Simulation summary

compound & case & theory & remark & result \\
\hline
grain-boundary diffusion of Ga along the (10-11)[1-210] symmetric tilt boundary of hcp Ru & - & RPBE & the same calculation in r2SCAN missed its lab check & Arrhenius activation energy for diffusion along [1-210], including any point-defect formation term 3.52 eV; Arrhenius activation energy for diffusion along [10-1-2], including any point-defect formation term 4.15 eV; change in diffusion activation energy from bulk to boundary (direction of lowest activation energy) -0.83 eV; ΔQ + E_seg for the direction of lowest activation energy, with ΔQ = Q_gb − Q_bulk -1.35 eV \\
Al–Gd co-doped polar o-phase Hf0.5Zr0.5O2 (Pca2_1) with Al on 3.12% and Gd on 3.12% of cation sites, compensated by vacancies on 1.56% of O sites & stress-free, one quasi-random Hf15Zr15AlGdO63 cell & r²SCAN+rVV10 & - & average Born effective charge of Al 3.09 e; average Born effective charge of Hf 5.21 e; average Born effective charge of Zr 5.29 e; average Born effective charge of Gd 4.04 e; average Born effective charge of O -2.61 e \\
wurtzite ZnO(0001) capacitor with Mo-terminated MoN(0001) electrodes under short-circuit boundary conditions & 8 cation planes thick, NiAs-type MoN strained to fit the film, single domain, at the interface that the polarization points away from & r²SCAN+rVV10 & not checked against measurements; an interface reacted & interfacial separation (outermost film cations to first electrode plane) 2.75 Å; electrode rumpling (first atomic layer) 0.08 Å; σ_Bader (electrode half next to the interface) 7.64 e/nm²; mean Bader charge on the outermost oxygen atoms of the film -1.18 e; height of the film's outermost O atom relative to its last cation plane 1.48 Å \\
Ge-Ge bond cleavage by HF in the germanium cluster model GeH2(GeH3)-GeH3 in water & 4 further explicit waters, etchant at 1 mol/L, direct path with no adduct & LC-ωPBE-D3(BJ)/SMD//B3LYP-D4 & this method missed its lab check; a structure keeps a stray imaginary mode & Gibbs energy of activation Δ‡G at 25 °C referenced to the separated reactants (Ge–F bond making, Ge–Ge bond breaking, 4 hydrogen transfers) 163.0 kJ mol⁻¹ \\
amorphous mixed oxide of indium, gallium and zinc in the atomic proportions 5:1:3 & O atom (bonded to 2 In, 1 Ga and 1 Zn at 1.88 to 2.26 Å), defect-free, quenched sample 5 & r²SCAN & such values missed their lab check; a learned potential made the glass & oxygen-17 quadrupolar coupling C_Q 3.41 MHz; asymmetry η_Q of the quadrupole coupling tensor 0.84 \\
amorphous HfO2 with 6.7 F per nm² & surface Hf atom (bonded to 5 O and F, and to Cl of the adsorbate; 3.4 Å below the adsorbate-free surface's top heavy atom) beside intact adsorbed AlCl3, coverage 0.84 per nm² & r²SCAN ΔSCF on r²SCAN+rVV10 geometries & its lab check passed, but had no case like this; one small patch, and a learned potential made the glass; the surface is metastable, as it has a lower form; its calibration, in a metal, may not carry over; less sure for a transition metal in a compound & Hf 4f7/2 core-level binding energy (CLBE, from the surface's pre-adsorption vacuum level, aligned to one measured peak) 22.50 eV \\
bare NiSi(010), in the setting Pnma, whose b is the shortest axis & In atom (bonded to Cl, and to Si of the surface) of intact adsorbed InCl3, coverage 0.89 per nm² & r²SCAN ΔSCF on r²SCAN+rVV10 geometries & its lab check passed, but had no case like this; the thin slab distorts; the surface is metastable, as it has a lower form; partly dissociated, with a bond stretched by over 18%; its calibration, in a metal, may not carry over; at best metastable, as a reacted form is lower & In 3d5/2 binding energy (referenced to the Fermi level, calibrated to one measured line) 444.42 eV \\
a free-standing (111) film of 5 cation layers cut from non-polar orthorhombic (Pbcn) ZrO2 & indexed on a 5.0 × 5.6 × 5.2 Å cell, with 1 HF taken up on each face per 48 Å² cell & one-shot HSE06 on r²SCAN+rVV10 orbitals and geometries & this method missed its lab check; the Pbcn crystal isn't quite a minimum; it may have no barrier to the lower form; sensitive to the arrangement of H; only metastable; the k-mesh can miss a band edge & ionization energy from the bulk VBM at the surface with the higher vacuum level 8.61 eV; bulk-referenced IP of the surface with the lower vacuum energy 8.06 eV \\